Simulation summary

Calculations on a lead dopant on a tin site (Pb_Sn) (6-fold site) in AgIn3Sn2S8 (R3m) (1/4 substitution) with r2SCAN meta-GGA yield an a of 7.823 angstrom, a lattice parameter c of 19.20 angstrom, an average distance from the dopant site to its 6 nearest neighbors of 2.917 angstrom and an atomic volume change ΔΩ/Ω_0 of 1.633 %.